Simulation summary

r2SCAN run on As2Se3, sheet, +2.4% biaxial strain in its plane (remark: doubtful: it relaxed to a cell whose proportions differ from the given one's by over 8%) finished: ionization energy = 5.87 eV
PBE run on Sb2SeTe2, 2D form, +0.5% in-plane biaxial strain (remark: doubtful) finished: ionization energy = 5.58 eV
HSE03 run on W2MoS4Se2, 2D form (remark: doubtful) finished: ionization energy = 6.11 eV
PBE+D3(BJ) run on Sn2SO, sheet (remark: doubtful) finished: ionization energy = 4.99 eV